Computed values

We ran r2SCAN+rVV10 on the cubic Sr3SnO(110)/monoclinic arsenic triselenide (010) interface and found that its shortest interatomic distance across the interface is 2.63 Å and its dipole potential step across the interface is -2.27 eV.

We ran r2SCAN+rVV10 on the tetragonal barium molybdate (001)/tetragonal barium titanate (100) interface and found that its work of separation per unit area is 1.16 J/m2, its shortest interatomic distance across the interface is 2.17 Å and its dipole potential step across the interface is -0.956 eV.

When monolayer TiS3 on Ir(111) is calculated with r2SCAN+rVV10 with HSE06 band edges (remark: the sheet didn't stay whole; this method failed a lab check: a barrier's change between two contacts, against spectra), the electron barrier height is 0.168 eV and the hole barrier height is 0.947 eV.

When the tetragonal iron platinum (100)/bcc molybdenum(110) interface is calculated with r2SCAN+rVV10, the work of separation per unit area is 4.82 J/m2, the shortest interatomic distance across the interface is 2.60 Å and the Φ(FePt) − Φ(Mo) is -0.0179 eV.

We ran r2SCAN+rVV10 with HSE06 band edges on the cubic aluminum phosphide (100)/orthorhombic lanthanum indate (100) heterojunction and found that its valence band discontinuity ΔEv (positive if higher in AlP) is 2.01 eV and its conduction band discontinuity ΔEc (positive if higher in AlP) is -0.0719 eV.

When potassium niobate/K0.5Ag0.5TaO3 (substrate: KNbO3(001)) is calculated with a dielectric-dependent hybrid + spin-orbit coupling (remark: this method failed a lab check: barrier for electrons), the conduction band discontinuity ΔEc (positive if higher in K0.5Ag0.5TaO3) is 0.750 eV.

We ran r2SCAN+rVV10 on the rhombohedral bismuth triiodide (0001)/trigonal SrMg2N2(0001) interface and found that its work of separation per unit area is 0.356 J/m2, its shortest interatomic distance across the interface is 3.07 Å and its dipole potential step across the interface is 0.576 eV.

When Fm-3m NdS(100) on Fm-3m TiN(100) is calculated with r2SCAN+rVV10, the work of separation per unit area is 0.850 J/m2, the shortest interatomic distance across the interface is 2.77 Å and the Φ(NdS) − Φ(TiN) is -0.530 eV.

When the tetragonal copper aluminum diselenide (110)/cubic rubidium selenide (110) heterojunction is calculated with r2SCAN+rVV10 with HSE06 band edges, the valence band discontinuity ΔEv (positive if higher in CuAlSe2) is 0.359 eV and the conduction band discontinuity ΔEc (positive if higher in CuAlSe2) is 0.0379 eV.

We ran r2SCAN+rVV10 on the orthorhombic Ta3S2(010)/hexagonal pentatitanium trisilicide (10-11) interface and found that its work of separation per unit area is 1.72 J/m2, its shortest interatomic distance across the interface is 2.23 Å and its Φ(Ta3S2) − Φ(Ti5Si3) is 1.36 eV.

We ran DFT-r2SCAN on In2Al4O9 (P-3c1) and found that its calculated min. direct gap is 4.14 eV.

We ran r2SCAN+rVV10 with HSE06 band edges on corundum-type alumina(0001) covered by aluminum(111) and found that its electron barrier height is 4.41 eV. Experimentally, Al on Al2O3 has a Schottky barrier for electrons of 1.92 eV (film, interface of oxide with deposited Al counterelectrode, internal photoemission).